Simulation summary

crystal, space group, case, functional, density of states within about 0.2 eV of the Fermi level [states/eV per atom]
(110)-oriented tetragonal RhAg8 surface, No. 139, 12.0 Å film, hybrid DFT (HSE06), 0.296